Calculated properties

| Formula | Symmetry | System | Theory | Remark | Highest power factor over relaxation time (300 K) [×10¹⁰ W/(m K² s)] | Highest power factor over relaxation time (600 K) [×10¹⁰ W/(m K² s)] | Highest power factor over relaxation time (900 K) [×10¹⁰ W/(m K² s)] |
|---|---|---|---|---|---|---|---|
| strontium monoaluminate | No. 4 | mobile electrons | HSE06 + spin-orbit coupling | - | 2.7 | 7.5 | 14 |
| rubidium tetrabromoaurate(III) | No. 14 | mobile electrons | r2SCAN + spin-orbit coupling | The undoped crystal's own electrons and holes change the coefficient by 10 μV/K or more up to 10¹⁸ per cm³ at 900 K, and the second set's often at heavier doping and lower temperature too. Those values hang on the gap, and on giving electrons and holes the same relaxation time. r2SCAN usually makes a gap too narrow. HSE06 gives these bands a gap of 2.38 eV | 11 | 11 | 9.8 |